Calculated properties

NbRh(101) surface (P4/mmm) by DFT (r2SCAN) (remark: on (101), O next to Nb, H to Nb and Rh, at a higher saddle than the lowest, with the bond at 1.14 Å) → transition-state energy for splitting H2O in r2SCAN -0.671 eV
UCoAl(11-21) surface (P-62m) by DFT (r2SCAN) (remark: on the UCo side of (11−21), O next to U, H to Co and U, at a higher saddle than the lowest, with the bond at 1.27 Å) → transition-state energy for splitting H2O in r2SCAN -0.439 eV